Calculated properties

An O atom (bonded to 2 In and 1 Ga; 3.85 Å from the defect) at an O vacancy (charge 0; the missing O was bonded to 2 In, 1 Ga and 1 Zn; nearest metals In at 1.8 Å, Zn at 1.9 Å, Ga at 2.2 Å, In at 2.7 Å and Zn at 3.2 Å) in amorphous InGaZnO4 (a-InGaZnO4) was studied in HSE06 on r2SCAN geometries (remark: such values missed their lab check; a learned potential made the glass), where its ¹⁷O quadrupole coupling constant (C_Q) equals 5.76 MHz.
The point defect F_i in zinc-blende Ge0.5Si0.5 was studied in r2SCAN with HSE06 band edges (remark: a lower state may be missing), where its highest stable charge q equals 1 e and its lowest stable defect charge state equals -1 e.
The removal of one surface atom as H2O(g) on initially clean wurtzite ZnO(10-10) surface after adsorption of 4.5 HCl molecules per nm² (1.34 nm² supercell) was studied in HSE06//r2SCAN+rVV10 (remark: not checked against measurements; an upper bound), where its ΔE_rem (minimum over sites found, any ligands supplied by the surface) equals 1.92 eV.
Within r2SCAN+rVV10//rev-vdW-DF2, the reaction (MeCp)* + O* → cyclo[C(CH2)CHCHCHCH]* + OH* on Pt(111) (remark: not checked against measurements) is found to have a reaction energy relative to isolated adsorbed species, without coadsorbate interactions of -0.32 eV.
tungsten carbide (P-6m2) (WC-type phase, under pure shear stress on (0001) along [1-100]) was studied in DFT (r2SCAN) (remark: this method missed its lab check), where its ideal shear strength τ_max (first peak of true stress vs. strain) equals 36.5 GPa and its normalized ideal shear strength τ_max/G equals 0.115.
An H atom (neighbours Zn at 2.08 Å (which has 3 O); nearest O at 2.37 and 2.62 Å; H at 0.764 Å) at an O vacancy holding two H (charge +1; as H2; the missing O was bonded to 2 Ga and 2 Zn; nearest metals Ga at 1.9 Å, Zn at 2.4 Å, Zn at 3.0 Å, Zn at 3.0 Å and Ga at 3.1 Å) in non-crystalline Ga-Zn oxide of metal composition Ga:Zn = 1:1 was studied in HSE06 on r2SCAN geometries (remark: not checked against measurements; a learned potential made the glass; this form is never the stable one in HSE06), where its isotropic hyperfine coupling a_iso(¹H) equals 52.1 MHz, its smallest-magnitude principal value of the ¹H hyperfine tensor equals 50.3 MHz, its principal ¹H hyperfine coupling constant of intermediate magnitude equals 50.9 MHz and its ¹H hyperfine interaction along the principal axis of strongest coupling equals 55.2 MHz.
An O atom (bonded to 2 In and 1 Zn; to 3 In and 1 Zn without the defect; 1.77 Å from the defect) at an O vacancy (charge +2; the missing O was bonded to 2 In and 1 Zn; nearest metals In at 1.9 Å, Zn at 2.0 Å, In at 2.2 Å, In at 3.0 Å and In at 3.2 Å) in non-crystalline In-Zn oxide of metal composition In:Zn = 5:1 was studied in DFT (r2SCAN) (remark: not checked against measurements; a learned potential made the glass; the structure isn't a minimum in HSE06; without the cell's charged background, about 0.2 eV higher per unit of positive charge; with the core hole its sign may differ), where its initial-state O 1s binding energy relative to the average for oxygen in the defect-free film equals -0.23 eV and its initial-state O 1s core-level binding energy shift relative to the same atom in the defect-free structure equals 0.27 eV.
The B_Si–P_Si pair in low quartz (silica) (charge 0, atom: B with 3 O at 1.37 to 1.38 Å, part of the defect) was studied in DFT (r2SCAN), where its ground-state partial charge on boron from Bader analysis equals 2.41 e.
Si_Ta substitutional defect in amorphous Ta50N32O18 (site-averaged) was studied in DFT (r2SCAN) (remark: a learned potential made the glass), where its Bader charge of Si equals 1.02 e, its Bader volume of Si equals 10.8 Å3, its magnetic moment per Si atom equals 0.0 Bohr magnetons and its distance between Si and the closest atom equals 2.00 Å.
Within scalar-relativistic CCSD(T), the Mn–Bi pair (neutral atoms, isolated) (lowest state identified, atoms colliding head-on, vs. initial relative kinetic energy) (remark: not checked against measurements) is found to have an apsis of the collision at 1000 eV of 0.663 Å and an apsis of the collision at 3000 eV of 0.4803 Å.
atomic F adsorbed on Ni/Si-terminated NiSi(010) (axes b < a < c) was studied in rev-vdW-DF2 (remark: this method missed its lab check on binding energies), where its harmonic-oscillator adsorption free energy at 10 Pa, 200 °C equals -4.45 eV, its harmonic-oscillator adsorption free energy at 10 Pa, 300 °C equals -4.24 eV and its harmonic-oscillator adsorption free energy at 10 Pa, 400 °C equals -4.03 eV.
the elementary step *BOC(CH3)(CHC(CH3)(O)) → *acac + *B over Rh(111) (acac: acetylacetonate) was studied in rev-vdW-DF2 (remark: this method missed its lab check; a much lower path may exist), where its forward barrier E_a,fwd, referenced to the adsorbed reactant equals 1.56 eV.
Within CCSD(T)//ωB97X-D3(BJ), the gas-phase dissociative electron attachment e⁻ + ZnMe(OEt) → Zn(OEt) + CH3⁻ (remark: not checked against measurements) is found to have a 0 K thermochemical threshold energy of 3.24 eV.
Within hybrid DFT (HSE06), the point defect C_N in aluminum nitride (M_tot = 2 μ_B at q = +1, M_tot = 1 μ_B at q = 0) (remark: such energies were too low in their lab check) is found to have a vertical luminescence energy for conduction-band electron capture, initial defect charge +1 of 4.07 eV, a vertical excitation energy from the defect level to the CBM, initial charge state 0 of 5.59 eV and a vertical valence-band-to-defect transition energy, initial charge +1 of 1.53 eV.
The reaction BH3(g) → BH2* + H* (dissociative adsorption; BH2 goes to the Si atom and H to the P atom) at the two atoms of one dimer (bare Si and bare P) on clean Si(001)-(2×1) (2.36 nm² supercell) was studied in r2SCAN+rVV10, where its ZPE shift of the forward reaction barrier, from the adsorbed state equals -0.08 eV, its difference in zero-point energy between the transition state and the separated reactants equals 0.03 eV, its change in zero-point energy on adsorption, before reaction equals 0.11 eV and its difference in zero-point energy between the product and the separated reactants (product minus reactants) equals 0.08 eV.
Within DFT (r2SCAN), silicon substituting for aluminum at the Σ7 (321)[-111] symmetric tilt grain boundary in CsCl-type RuAl (segregation site: most compressed Al, boundary area per solute atom = 1.00 nm²) (remark: not checked against measurements) is found to have a ΔE_seg from a substitutional site in bulk RuAl (negative = attractive) of -0.24 eV.
Within ωB97M-V without VV10//ωB97X-D3(BJ), gaseous S(OMe)2 (name: dimethoxosulfur) (remark: not checked against measurements) is found to have a rotationally averaged electronic polarisability in the static limit of 8.59 Å3.
the reaction Ir(C2H4)2(acac)* + H* → Ir(C2H4)2* + Hacac* on Ir(111) (Hacac: acetylacetone (enol), acac: acetylacetonate) was studied in r2SCAN+rVV10//rev-vdW-DF2 (remark: this method puts whole depositions too far uphill), where its reaction energy relative to isolated adsorbed species, without coadsorbate interactions equals -0.48 eV.
the gas-phase reaction Ta(NtBu)I3 → Ta(NtBu)I2 + I was studied in r2SCAN-D4//PBE0-D3(BJ), where its bond dissociation enthalpy, ΔH_298 equals 331.5 kJ mol⁻¹.
Within DFT-PBEsol, Sr-doped m-ZrO2 (P21/c), 6.25 cat% Sr, with 3.12% compensating O vacancies (ε_xx = ε_yy = +2% referred to the polar phase's (001) plane, this phase's own lowest-energy orientation, one SQS realization, Zr30Sr2O62) (remark: not checked against measurements) is found to have a calculated band gap (counting any defect levels) of 3.42 eV.
Within HSE06-D3//r2SCAN+rVV10, tricarbonyl(2,3-dimethylbutadiene)ruthenium adsorbed on bare monoclinic WO3(001) (0.92 intact molecules per nm²) (remark: not checked against measurements) is found to have a binding energy to the surface (negative if bound) of -1.07 eV.
The reaction HF(g) → HF(surface, split or whole) on hydroxylated rutile SnO2(110), with 4.7 terminal OH and 4.7 bridging OH per nm², after adsorbing 1.6 HF per nm² (1.29 nm² cell) was studied in HSE06//r2SCAN+rVV10 (remark: not checked against measurements; sensitive to the slab's thickness), where its mean reaction energy between zero coverage and this coverage equals -0.89 eV and its coverage-averaged reaction energy, 0.8 nm⁻² → this coverage equals -0.98 eV.
Within B2GP-PLYP-D3(BJ)//ωB97X-D3(BJ), the gas-phase dissociative electron attachment e⁻ + Cu(N2) → Cu⁻ + N2 (remark: not checked against measurements) is found to have a 0 K thermochemical threshold energy of -1.05 eV.
Y-doped m-HfO2 (P21/c), 6.25 cat% Y, with 1.56% compensating O vacancies (ε_xx = ε_yy = 0% referred to the polar phase's (001) plane, this phase's own lowest-energy orientation, one SQS realization, Hf30Y2O63) was studied in r2SCAN+rVV10 (remark: not checked against measurements), where its mean static dielectric constant at fixed strain equals 17.1, its static ε^S_33 in the film frame, long axis along the normal and twofold axis in the plane equals 14.7, its direction-averaged optical permittivity equals 4.54, its lowest principal low-frequency permittivity at constant strain, electronic plus ionic equals 14.3, its middle eigenvalue of the static dielectric tensor at fixed strain equals 18.3 and its largest principal static relative permittivity ε^S equals 18.8.
The point defect C_Si in tantalum disilicide (P6222) was studied in LAK + defect scattering theory (remark: not checked against measurements), where its Δρ_0,avg/c in the dilute limit equals 16.5 μΩ cm per at.%.
Within DFT (r2SCAN), the O atom (of those within 4 Å) whose 1s level changes most at an O vacancy holding one H (charge +1) in amorphous In-Ga-Zn-O (In:Ga:Zn = 3:1:2) (remark: such values missed their lab check; a learned potential made the glass; some sites aren't minima in HSE06; some sites include a lasting rearrangement of the glass) is found to have a ¹⁷O NMR quadrupolar coupling magnitude abs(C_Q), averaged over 19 sites of 3.93 MHz, a minimum absolute nuclear quadrupole coupling constant C_Q of oxygen-17 among 19 sites of 1.23 MHz, an unsigned ¹⁷O QCC (C_Q), max. over 19 sites of 5.61 MHz and a standard deviation (1σ) of the magnitude of the ¹⁷O quadrupolar coupling constant C_Q over 19 sites of 1.17 MHz.
Within HSE06 on r2SCAN+rVV10 geometries, Nd-substituted AlN in the zinc blende structure, with a Nd cation site fraction of 8.33% (zero stress, one Al44Nd4N48 special quasirandom structure (SQS)) (remark: this method missed its lab check; 4f levels left out) is found to have a calculated band gap (counting any defect levels) of 4.05 eV.
Within r2SCAN-D4//ωB97X-D3(BJ), the gas-phase dissociative ionization e⁻ + HfCp2F → HfCpF⁺ + Cp + 2 e⁻ (remark: not checked against measurements) is found to have a 0 K thermochemical threshold energy of 10.87 eV.
Within HSE06 ΔSCF, a Ga atom (bonded to 6 O at 1.87 to 2.28 Å; 3.1 Å from the defect's centre; at the interface) at an O vacancy (charge 0; 2.8 Å into the amorphous In3GaZn2O8 from the interface) in a stack of a-Al2O3/a-In3GaZn2O8 stack (remark: atoms' shifts narrowly missed their lab check; one small model of the interface; includes a wider rearrangement of the stack; not converged with the cell's size) is found to have a ΔE_B(Ga 2p) relative to the same atom in the defect-free system of 0.33 eV.
Within r2SCAN+rVV10, the reaction Hf(NEtMe)4 → C12H31HfN4* + H* (by C-H scission; Hf(NEtMe)4 = tetrakis(ethylmethylamido)hafnium) at a full inhibitor layer of ethanol (bound by EtOH → C2H5O* + ½ H2; 6.7 per nm²), less one molecule per cell, on bare W(110) surface (surface cell area 1.48 nm²) (remark: not checked against measurements; the reference layer relaxed to a lower form) is found to have an apparent activation energy relative to the separated reactants of 0.96 eV, an activation energy E_a referenced to the adsorbed state of 1.80 eV, a transition-state destabilization by the inhibitor (positive if raised), inhibited minus uninhibited surface at their respective best sites of 4.37 eV and an energy change of reaction from isolated reactants to adsorbed products of -0.03 eV.
polar orthorhombic (Pca21) Hf0.5Zr0.5O2 with uncompensated vacancies on 3.12% of the O sites ((111) film at +2% biaxial strain, one quasi-random Hf16Zr16O62 cell, single domain, axis 1 the long one and 3 along the polarization as counted from fluorite) was studied in DFT (r2SCAN) (remark: not checked against measurements), where its piezoelectric stress constant e33 equals -1.70 C/m2, its piezoelectric stress constant e31 equals -2.59 C/m2, its piezoelectric stress constant e32 equals -1.83 C/m2, its piezoelectric stress constant e15 equals -0.44 C/m2 and its piezoelectric stress constant e24 equals 0.67 C/m2.
polar orthorhombic (Pca21) Hf0.25Zr0.75O2 with Ge on 6.25% of the cation sites (stress-free, one quasi-random Zr23Hf7Ge2O64 cell, uniform polarization reversal through the tetragonal structure) was studied in DFT (LDA) (remark: the same calculation in r2SCAN+rVV10 missed its lab check; real films switch at far lower fields), where its homogeneous-switching coercive field from the path's steepest slope, forward equals 11.1 MV/cm and its intrinsic switching field from the maximum slope of the energy path, backward equals 9.7 MV/cm.